crystal  space group  system  method  result  expt.
Mg2Hf3O8  P63mc  -  DFT-HSE06  calculated lowest direct bandgap 6.22 eV; crystal density 7.32 g/cm^3; energy relative to the most stable decomposition products 117 meV/atom  -
NaSbO3  C2/m  no spin  DFT-r2SCAN  crystal density 4.69 g/cm^3; cohesive energy 4.16 eV atom⁻¹  NaSbO3 (R-3): density 4.8 g/cm³ (powder, commercial grade, about 95% pure)
ScHf₅Pd₁₆Si₇  I4mm, #107  -  DFT-r2SCAN  mean atomic volume 15 Å³/atom  -
PdSnTe₃  R3̄m, #166  -  DFT-HSE06  calculated bandgap 0.0 eV  -
AcNiC2  P4/nmm  -  DFT-r2SCAN  magnetic moment per atom 0.0 μB/atom  -
Co₂Ga₂Rh₃Te₈  P3̄m1, #164  -  r2SCAN+rVV10  magnetic moment per atom 0.0 μB/atom  -
Pt₃Sb₂  Ibam, #72  -  DFT-r2SCAN  shear modulus of elasticity 25 GPa; modulus of elasticity in tension 70 GPa  -
TiGe  I4₁/amd, #141  -  DFT-r2SCAN  mean atomic volume 16 Å³/atom  -